Calculated properties

CaZn12 (space group I4/mmm) by DFT (r2SCAN) => wavelength (dip in reflectance) 710 nm, reflectance (dip in reflectance) 70 %
CaAg2SnF8 (space group P2/m) by DFT (r2SCAN) => electron mass (at 6° from the normal to the ab plane) 0.53 m_e, electron mass (along b) 0.59 m_e, electron mass (at 6° from a) 0.62 m_e
KCu2TeCl8 (space group P-1) by hybrid DFT (HSE06) => sizes of the largest moments within atomic spheres (Cu) 0.35 μB
CsCu2NbTe4 (space group Pna21) by r²SCAN+rVV10 => field gradient Vzz (Cs) 2.16 ×10²¹ V/m², field gradient's asymmetry (Cs) 0.31, quadrupole coupling size (Cs) 0.179 MHz, highest NQR line (Cs) 0.038 MHz, field gradient Vzz (Nb) -1.76 ×10²¹ V/m², field gradient's asymmetry (Nb) 0.12
C17H18N2O2 (space group P-1) by r²SCAN+rVV10 shifted to the HSE06 gap => refractive index at long wavelengths 1.83, electronic permittivity 3.35, refractive index at 589 nm 1.91, birefringence at long wavelengths 0.451, birefringence at 589 nm 0.581, Abbe number 11
Cu12Zn5Ga2 (space group C2/m) by DFT (r2SCAN) => electrons per atom (filled shells, Ga 4p) 3.0, band centre from the Fermi level (filled shells, Ga 4p) -3.82 eV
Fe2VTe4 (space group C2/m) by DFT (r2SCAN) => energy of formation -0.24 eV/atom
C9H6Cd2Cl3N7 (space group P2_1) by r²SCAN+rVV10 shifted to the HSE06 gap => onset of direct absorption at 1 per μm 4.30 eV, computed onset above band gap 0.04 eV, onset of direct absorption at 10 per μm 4.36 eV, direct absorption at 589 nm 0.00 per μm, efficiency of an ideal solar cell 0.5 μm thick by direct absorption 0.0 %
Ca5InSn4 (space group P4/mmm) by DFT (r2SCAN) => absorption of a small sphere in water (400 to 700 nm) 26 μm²/μm³, absorption of a small sphere in water (700 to 1350 nm) 4.0 μm²/μm³
ScRu2Ga2 (space group P4/mbm) by DFT (r2SCAN) => field gradient Vzz (Sc) 2.33 ×10²¹ V/m², field gradient's asymmetry (Sc) 0.00, quadrupole coupling size (Sc) 12.4 MHz, highest NQR line (Sc) 2.66 MHz, field gradient Vzz (Ru) -5.86 ×10²¹ V/m², field gradient's asymmetry (Ru) 0.10
BaY4Au5 (space group P4/mmm) by DFT (r2SCAN) => field gradient Vzz (Ba) -14.7 ×10²¹ V/m², field gradient's asymmetry (Ba) 0.00, quadrupole coupling size (Ba) 83.6 MHz, highest NQR line (Ba) 41.8 MHz
K3InC12O12F18 (space group P-3) by r²SCAN shifted to the HSE06 gap => onset of direct absorption at 1 per μm 6.91 eV, computed onset above band gap 0.04 eV, onset of direct absorption at 10 per μm 7.52 eV, direct absorption at 589 nm 0.00 per μm, efficiency of an ideal solar cell 0.5 μm thick by direct absorption 0.0 %
Cs2TaI5Cl (space group I4mm) by r²SCAN+rVV10 => electron mass (in the ab plane) 1.8 m_e, electron mass (along c) 1.0 m_e
RbVSbI6 (space group P312) by r²SCAN+U+rVV10 shifted to the HSE06 gap => onset of direct absorption at 1 per μm 2.86 eV, computed onset above band gap 0.12 eV, onset of direct absorption at 10 per μm 3.02 eV, direct absorption at 589 nm 0.00 per μm, efficiency of an ideal solar cell 0.5 μm thick by direct absorption 6.0 %
Ta2VS6 (space group Cm) by r²SCAN+rVV10 => mean electron mass 4.90 m_e
Ra3Nb2S7 (space group I4/mmm) by r²SCAN+rVV10 => states at the Fermi level per eV per atom of its element (Ra 6d) 0.044, states at the Fermi level per eV per atom of its element (Nb 4d) 0.93, states at the Fermi level per eV per atom of its element (S 3p) 0.085
TlMn3S6 (space group P-3m1) by hybrid DFT (HSE06) => computed band gap 0.00 eV
PdAu2Bi4 (space group C2/m) by r²SCAN+rVV10 => width of hyperbolic range 0.00 eV, mean interband ε2 from 800 to 2500 nm 59
ZrTi5Ni6 (space group Cmmm) by DFT (r2SCAN) => volume 13.9 Å³/atom
C6H15BrN2O4 (space group P21) by r²SCAN+rVV10 => electrons per atom (filled shells, N 2p) 3.9, band centre from the valence band top (filled shells, N 2p) -7.29 eV, electrons per atom (filled shells, Br 4p) 5.6, band centre from the valence band top (filled shells, Br 4p) -0.54 eV
Ag3PdCl8 (space group R-3m) by r²SCAN+rVV10 => net moment 0.08 μB/atom
AgIn5Se8 (space group C2) by r²SCAN+rVV10 => nearest neighbours (In–Se) 2.55 Å, nearest neighbours (Ag–Se) 2.62 Å
Tl2PbMgO6 (space group R3) by r²SCAN+SOC => valence spin splitting 59 meV, conduction spin splitting 0.00 meV, conduction spin splitting coefficient α 0.07 eV Å
CeRhSi3 (space group I4mm) by DFT (r2SCAN) => interband ε2 (3 eV) 16, interband ε2 (5 eV) 9.3